Simulation summary

Calculations on the reaction Mo(C6H6)(C6H6·H)* + H2 → Mo(C6H6·H)(H2)* + C6H6 (with further changes of bonds, with the co-reactant's H-H bond parted) on amorphous SiO2 with 4.1 OH per nm², carrying the product of O-H* + Mo(C6H6)2 → O-Mo(C6H6)(C6H6·H)* (1.45 nm² cell, gas at 10 Pa) with transition-state theory on optB88-vdW//r2SCAN+rVV10 (remark: not checked against measurements; a lower path may exist; from a constrained structure, not a true saddle; one patch of a glass that a learned potential made; other bonds change too; the precursor's own reaction is doubtful; the slab has a lower form; with estimated vibrations) yield a log10 of the net turnover frequency in s⁻¹ at 150 °C, neglecting competing reactions of -9.7, a log10 of the net turnover frequency in s⁻¹ at 250 °C, neglecting competing reactions of -7.1, a log10 of the net turnover frequency in s⁻¹ at 350 °C, neglecting competing reactions of -5.4 and a log10 of the net turnover frequency in s⁻¹ at 450 °C, neglecting competing reactions of -4.1.
Calculations on gaseous TaClBr3 (name: tribromochlorotantalum) with B2GP-PLYP-D3(BJ)//ωB97X-D3(BJ) (remark: not checked against measurements) yield an ionization energy without geometry relaxation of 7.06 eV, an adiabatic ionization energy of 6.78 eV, an EA_v of 1.65 eV, an adiabatic electron affinity of 1.92 eV and an anion vertical electron detachment energy (VEDE) of 2.24 eV.
With RPBE ΔSCF on r2SCAN+rVV10 geometries, we obtain for a Si atom (in C4H10NSi; bonded to N, and to 3 Ir of the surface) of reacted SiH3(NEt2) (split into C4H10NSi (on Ir) and 3 × H (on Ir)) on adsorbate-free Ir(111) (coverage 0.98 per nm²) (remark: not checked against measurements; other products may be lower) a core-level Si 2p3/2 binding-energy shift (relative to Si bonded to 3 H and N in gaseous SiH3(NEt2), after adding the adsorbate-free surface's work function) of -1.36 eV.
With GGA-PBEsol, we obtain for substitutional As on Si sites at the (131) twin boundary of C54-TiSi2 (one solute atom per 0.73 nm², with a the shortest axis and c the longest) (remark: not checked against measurements) a Rice-Wang change in work of separation per solute atom, solute at its most stable site on either fracture surface (negative if embrittling) of -0.71 eV.
Calculations on cyclo[C(CH2CH3)(O)CHCHCHCHCH](ads) on Ru(0001) with RPBE//rev-vdW-DF2 (remark: the same calculation in rev-vdW-DF2 missed its lab check) yield an E_f [CH4(g)/H2O(g)/H2(g) reference] of 8.97 eV.
Calculations on the dissociative attachment process e + BiOF → F + BiO⁻ in the gas phase with B2GP-PLYP-D3(BJ)//ωB97X-D3(BJ) (remark: not checked against measurements) yield a thermochemical onset at 0 K of 2.73 eV.
With HSE06 on r2SCAN geometries, we obtain for an O atom (bonded to 1 In and 2 Zn; 3.65 Å from the defect) at interstitial H (charge -1; as H on metal; nearest metals In at 1.8 Å, Ga at 2.8 Å, In at 3.1 Å, In at 3.1 Å and Zn at 3.2 Å) in InGaZnO4 in a low-density amorphous state at 4.75 g/cm³ (remark: such values missed their lab check; a learned potential made the glass; usually not the lowest form at this charge) a ¹⁷O quadrupole coupling C_Q (eQV_zz/h) of 5.79 MHz.
Calculations on fluorite AuAl2(110) with a flat, clean surface (primitive surface cell) with PBEsol + Boltzmann transport (remark: the same calculation in r2SCAN missed its lab check on pure metals; the bare face reconstructs in a wider cell) yield a surface diffuseness 1 − p (0 = fully specular) of 0.241, a current-direction-averaged slope of film resistivity versus inverse thickness per surface, thick-film limit of 4.24 μΩ cm nm, a thickness-normalized surface resistivity contribution, Δρ·t per surface, thick film, [1-10] current direction of 2.74 μΩ cm nm, a thickness-normalized surface resistivity contribution, Δρ·t per surface, thick film, [001] current direction of 5.75 μΩ cm nm, a diffuse scattering fraction 1 - p before relaxation (0 for specular scattering) of 0.225 and a dρ/d(1/t) per surface in the thick-film limit for specularity parameter p = 0 of 17.57 μΩ cm nm.
With PBEsol ΔSCF on HSE06 geometries, we obtain for an O atom (bonded to 2 Zr at 1.97 to 2.00 Å with an angle of 144°; 6.2 Å from the defect's centre; 5.1 Å into the amorphous ZrO2 from the interface) at an O vacancy (charge 0; 1.7 Å into the amorphous ZrO2 from the interface) in a stack of all-amorphous ZrO2-on-Al2O3 stack (remark: atoms' shifts narrowly missed their lab check; one small model of the interface) a ΔBE (O 1s, same atom, with defect minus without) of -0.01 eV, an initial-state contribution to the O 1s core-level shift relative to the same atom without the defect of 0.00 eV and a contribution of final-state screening to the oxygen 1s XPS shift compared with the same atom without the defect of -0.01 eV.
With r2SCAN+rVV10, we obtain for an O atom (in C4H10AlO; bonded to C and Al) of reacted AlMe2(OiPr) (split into C4H10AlFO (with F from the slab, on F) and CH3 (on Si)) on β-Si3N4(0001) with 6.0 F and 6.0 NH per nm² (coverage 0.67 per nm²) (remark: other products may be lower) an O-C bond distance of 1.42 Å, an O-Al bond distance of 1.72 Å and a height above the topmost non-hydrogen atom of the adsorbate-free surface of 1.8 Å.
With r2SCAN+rVV10, we obtain for the reaction [C4H7O]* + Mo(NtBu)2(NMe2)2 → NMe2* + [C4H7O]Mo(NtBu)2(NMe2)* (Mo(NtBu)2(NMe2)2 = bis(tert-butylimido)bis(dimethylamido)molybdenum) at a full inhibitor layer of butanal (bound by butanal → C4H7O* + ½ H2; 4.0 per nm²) on clean tungsten (110) surface (1.48 nm² cell) a Bader charge of the reacting W atom at the transition state of 0.53 e, a Bader charge of the reacting O atom at the transition state of -1.22 e, a Bader charge of the reacting Mo atom at the transition state of 2.29 e and a Bader charge of the reacting N atom at the transition state of -1.17 e.
Calculations on the O_i–C_i pair in diamond cubic Si (charge +1, spin 1/2, about Cs symmetry, nucleus: Si with 4 Si at 2.33 to 2.36 Å, 3.16 Å from the atom with the most spin, mean of 2 alike) with r2SCAN on HSE06 geometries (remark: sensitive to the k-mesh; the isotropic part lacks core polarization) yield an isotropic part of the ²⁹Si hyperfine tensor of -33.0 MHz and an anisotropic ²⁹Si hyperfine constant b (A∥ = a + 2b) of -5.21 MHz.
With transition-state theory on ωB97M(2)//PBE0-D3(BJ), we obtain for the gas-phase reaction BiH2(vinyl) → BiH + C2H4 (remark: not checked against measurements; the products need a change of spin) a log10[k∞(200 °C)/s⁻¹] of -0.5, a log10[k∞(300 °C)/s⁻¹] of 1.9 and a log10[k∞(400 °C)/s⁻¹] of 3.6.
With HISS, we obtain for interstitial C in monoclinic HfO2 [P21/c] (net spin 0 μB at charge +4 and 1 μB at charge +3, in a metastable form at charge +4) (remark: one charge is never the lowest (negative U); such values missed their lab check) an Eem for electron capture at q = +4 (vertical, if radiative) of 1.38 eV and a vertical electron photoionization energy of the defect in charge state +3 of 5.99 eV.
With rev-vdW-DF2, we obtain for H2 adsorbed on Mo(321) a shortest H–Mo bond length between adsorbate and surface of 1.91 Å and an intramolecular H–H bond length of the adsorbed species of 0.88 Å.
Calculations on an ordered monolayer of the phosphonic acid C18H39O3P (R-PO(OH)2 → RPO3* + H2, R = octadecyl) on bare Cu(100) substrate (4.51 molecules per nm², 2 per cell) with rev-vdW-DF2 (remark: this kind of calculation missed its lab check; such tilts were far too large) yield an average tail tilt angle from the surface normal of 36.5 degrees.
With r2SCAN+rVV10, we obtain for (Al, Nb)-codoped t-HfO2 (P42/nmc) with dopants on 6.25% and 6.25% of cation sites, respectively (clamped to the polar phase's (001) plane at 0% biaxial strain, in its own lowest orientation, one quasi-random Hf28Al2Nb2O64 cell) (remark: this method missed its lab check; the tetragonal cell is distorted, and is tetragonal only on average) a mean static dielectric constant at fixed strain of 26.3, a strain-clamped static relative permittivity normal to the film, fourfold axis perpendicular to the film normal of 34.2, a smallest principal component of the clamped static dielectric tensor of 16.4, an intermediate principal component of the static permittivity tensor (clamped) of 28.4 and a largest principal low-frequency dielectric constant, clamped (fixed strain) of 34.3.
Calculations on Ti_Ce in ceria (CeO2) [Fm-3m, cubic] with HSE06 hybrid DFT (remark: this method missed its lab check on levels) yield a full width at half maximum of the emission band at 300 K for electron capture at charge +3 of 0.76 eV.
Calculations on the reaction [C6H4N3]* + MoCl5 → Cl* + [C6H4N3]MoCl4 at a full inhibitor layer of benzotriazole (bound by benzotriazole + OH* → C6H4N3* + H2O; 3.6 per nm²), less one molecule per cell, on amorphous Al2O3 with 7.2 OH per nm² (1.11 nm² cell) with HSE06-D3(BJ)//r2SCAN+rVV10 (remark: not checked against measurements; from a constrained structure, not a true saddle; one patch of a glass that a learned potential made; the slab has a lower form; the true top may be higher) yield an ETS − E(separated reactants) of -0.07 eV and an activation energy from the adsorbed state of 1.47 eV.
Calculations on Zr_Li in ferroelectric LiNbO3 with HSE06 hybrid DFT (remark: this charge state isn't settled) yield a r_min(Zr–O), charge state q = +3 of 2.03 Å, a zirconium displacement from the lattice site in the +3 charge state of 0.08 Å, a r_min(Zr–O), charge state q = +2 of 2.03 Å and a zirconium displacement from the lattice site in the +2 charge state of 0.05 Å.
Calculations on the reaction Ti(cyclo[CCHCHCHCH])(N(CH3)2)3* → Ti(N(CH3)2)3* + cyclo[CCHCHCHCH]* on Al-terminated Al3Ti(110) with r2SCAN+rVV10//rev-vdW-DF2 (remark: this method puts whole depositions too far uphill) yield a reaction energy for separately adsorbed reactants and products of -0.50 eV.
Calculations on β-Ga2O3 (C2/m) with H on 1.67% of the O sites (9.5×10²⁰ cm⁻³) (periodic array of neutral dopants, site beside 3 Ga (1 of them tetrahedral), at the undoped r2SCAN lattice, site symmetry m, no spin-orbit coupling) with TASK on r2SCAN geometries (remark: the same calculation in HSE06 missed its lab check; another form is close in energy, and other methods may prefer it) yield a computed band gap change of the undoped host at the same electron concentration in a jellium background of -0.034 eV, an optical band gap widening (undoped host, same electron concentration, jellium background) of 0.953 eV, an electron optical effective mass (undoped host, same electron concentration, jellium background) of 0.437 m_0 and a Drude plasma frequency of the pristine host with the same electron concentration and a uniform compensating background of 1.73 eV.
Calculations on amorphous indium gallium oxide (1:1 In:Ga) with one O replaced by N (at an O site originally bonded to Ga at 1.84 Å, Ga at 1.86 Å, In at 2.08 Å) with r2SCAN meta-GGA (remark: a learned potential made the glass; not checked against measurements, and a related check on crystals missed; the RPA puts such levels lower in energy; one site in one model) yield an E_CBM - E(1+/1-) of 0.27 eV.
With r2SCAN+rVV10//rev-vdW-DF2, we obtain for an adlayer of OH on Si-terminated hexagonal MoSi2(10-11) (1.07 nm² cell) (remark: not checked against measurements; the surface itself rearranges; at best metastable in rev-vdW-DF2) an E_form per adsorbate (mean, 16.9 nm⁻², reference states H2O(g), H2(g)) of -1.04 eV.